Computed values

| Formula | Case | Theory | Remark | Isotropic HFCC of niobium-93 [MHz] | Anisotropic hyperfine constant b of ⁹³Nb (A∥ = a + 2b) [MHz] |
|---|---|---|---|---|---|
| m-zirconia | defect pair of oxygen-site nitrogen and zirconium-site niobium (N_O–Nb_Zr), charge +1, spin 1/2, on the O site with 3 Zr at a mean 2.09 Å, about C1 symmetry, nucleus: Nb with 6 O at 1.91 to 2.23 Å and 1 N at 2.02 Å, part of the defect, 2.02 Å from the atom with the most spin | hybrid DFT (HSE06) | transition-metal guests' couplings missed their lab check; this charge is never the stable one | -46.1 | -2.92 |